With r2SCANh, we obtain for trigonal CoCr4Te8 in #164 a theoretical energy gap of 0.00 eV.
With r2SCAN+rVV10, we obtain for monoclinic Y4TiF16 in #4 a theoretical density of 4.32 g/cm^3, an energy relative to competing phases of 47 meV/atom and an atomisation energy per atom of 6.03 eV per atom.